| compound | space group | theory | result |
|---|---|---|---|
| tetragonal SrO2 (strontium dioxide) | #139 | PBEsol | ω_max(Γ) of the simulation cell 934.9 cm⁻¹ |
| MgCd2SeTe2 | P3m1 | r2SCAN | ω_max(Γ) of the simulation cell 254.0 cm⁻¹ |
| anatase-type SnO2 | I41/amd | r2SCAN | ω_max(Γ) of the simulation cell 756.0 cm⁻¹ |
| tetragonal Fr2K2OBrCl | #107 | LDA | ω_max(Γ) of the simulation cell 279.9 cm⁻¹; ΔH_mix relative to Fr2K2OBr2 (I4/mmm) and Fr2K2OCl2 (I4/mmm) 1.641 meV/atom |